DFT results

[HSE06] GaAl3P4 [P-43m, cubic], silicon-on-aluminum substitution, an ordered alloy (remark: this method missed its lab check): highest thermodynamically stable charge state = 1 e, minimum stable charge state = 0.00 e
[DD-PBE0 on HSE06 geometries] HfZrO4 [Pc], La on Hf's site next to a vacancy of O, polar orthorhombic phase, Hf and Zr in alternate (001) planes, charge 0, spin 1/2, on the O site with 2 Hf and 1 Zr at a mean 2.11 Å, about C1 symmetry, nucleus: Zr with 7 O at 2.04 to 2.27 Å, 3.53 Å from the atom with the most spin (remark: the isotropic part lacks core polarization): axial hyperfine parameter b of ⁹¹Zr (defined by A∥ = a + 2b) = -0.68 MHz
[ωB97X-D3(BJ)] the gas-phase protolysis SiHF2CH3 + HF → SiHF3 + CH4: ΔS_rxn at 298 K and 1 bar = -15.2 J/(mol K), ΔZPE of reaction = 4.8 kJ mol⁻¹
[r²SCAN+rVV10] a free-standing (101) film of 8 cation layers cut from polar orthorhombic (Pca21) ZrO2, polar axis c, 1×2 cell, with 1 × (O²⁻ added on the positive face and O²⁻ taken off on the negative face) per 74 Å² cell (remark: not checked against measurements): surface stress perpendicular to the 5.06 Å cell edge (tensile positive) = 4.69 N/m, magnitude of the surface shear stress along the 5.06 Å cell edge = 0.03 N/m
[r²SCAN] AlAs (aluminum arsenide), carbon-on-arsenic substitution paired with a tellurium-on-arsenic substitution, charge 0, Cs symmetry, atom: the defect's C, with 4 Al as neighbours (remark: further local modes may be missing): largest wavenumber from the one-atom partial Hessian (rest of the lattice frozen) = 595 1/cm, second-highest vibrational wavenumber from the single-atom partial Hessian (all other atoms frozen) = 566 1/cm, Einstein wavenumber along the softest principal axis (all other atoms fixed) = 560 1/cm
[r²SCAN+rVV10] Cl-passivated Ge(001)-(2×1), reaction SiH4(g) + Cl* → SiH3* + HCl(g) (exchange with a surface group; the two bonds swap partners) at a surface Sn atom next to Ge, 2.56 nm² cell: zero-point energy correction to the activation energy from the adsorbed state = -0.09 eV, ZPE(TS) − ZPE(separated reactants) = -0.04 eV, ZPE(adsorbed state before reaction) − ZPE(separated reactants) = 0.05 eV, change in the reaction energy on including ZPE, for separated reactants going to separated products = -0.01 eV
[r²SCAN] amorphous oxide of Ga and Zn in the atomic ratio 2:1, Ga atom (bonded to 4 O; 2.63 Å from the defect) at interstitial H (charge +1; as a hydroxyl; nearest metals Ga at 2.2 Å, Ga at 2.4 Å, Ga at 2.6 Å, Ga at 3.1 Å and Zn at 3.3 Å) (remark: such values missed their lab check; a learned potential made the glass; the sign means little, as η is near 1): ⁷¹Ga C_Q = 22.5 MHz, quadrupolar asymmetry parameter η_Q = 0.96
[LAK on r²SCAN geometries] non-crystalline In–Ga–Zn oxide with [In]:[Ga]:[Zn] = 4:1:1, In atom (bonded to 6 O; 3.79 Å from the defect) at interstitial H (charge -1; as H on metal; nearest metals Zn at 1.7 Å, In at 1.8 Å, Ga at 2.8 Å, In at 3.3 Å and In at 3.4 Å) (remark: such values missed their lab check, which had only other elements; a learned potential made the glass; usually not the lowest form at this charge; the sign means little, as η is near 1): quadrupole coupling constant C_Q of ¹¹⁵In = -144 MHz
[r²SCAN on HSE06 geometries] alpha-quartz silicon dioxide, nitrogen-on-oxygen substitution paired with a zirconium-on-silicon substitution, charge +2, spin 1/2, about C1 symmetry, nucleus: O with 2 Si at 1.58 to 1.61 Å, 3.45 Å from the atom with the most spin (remark: in a test radical the isotropic part was over 25% off the all-electron value): ¹⁷O A_iso = -2.77 MHz, uniaxial hyperfine constant b of the oxygen-17 nucleus (A∥ = a + 2b) = -3.03 MHz
[HSE06 ΔSCF on r²SCAN+rVV10 geometries] bare InP (110) substrate, O atom (in O3Ru; bonded to Ru, and to P of the surface) of reacted RuO4 (split into O3Ru (on In and P) and O (on In and P)), coverage 0.68 per nm² (remark: its lab check passed, but had no case like this; other products may be lower): O 1s core-level binding energy (CLBE, from the surface's pre-adsorption vacuum level, aligned to one measured peak) = 535.98 eV
[r²SCAN on PBEsol geometries] Al (aluminum) [Fm-3m, cubic], Ir solute substituting for Al at the edge dislocation with Burgers vector 1/2⟨110⟩, Burgers vector 1/2⟨110⟩, line along ⟨112⟩, glide plane (111), one defect per 9.8 Å of line (remark: this method missed its lab check): defect–dislocation interaction energy, with attraction counted as positive = 0.28 eV
[r²SCAN ΔSCF on HSE06 geometries] HfO2/Si(001) interface, Si atom (bonded to 2 O at 1.63 to 1.64 Å and 2 Si at 2.33 Å; bonded to the added O; 0.6 Å into the Si from the interface) at a Si dangling bond (backed by two Si and one O) with added OH (charge 0; 0.4 Å into the amorphous HfO2 from the interface) in a stack (remark: atoms' shifts narrowly missed their lab check; one small model of the interface; the frozen core made Si's shifts 12% too large in test molecules): Si 2p CLS vs. the same atom with the defect absent = 0.43 eV